Calculated properties

| Formula | Space group | Functional | Density of states at the Fermi level with spin-orbit coupling [per eV per atom] |
|---|---|---|---|
| cubic AcPu2N4 | Fd-3m, cubic | r²SCAN | 0.35 |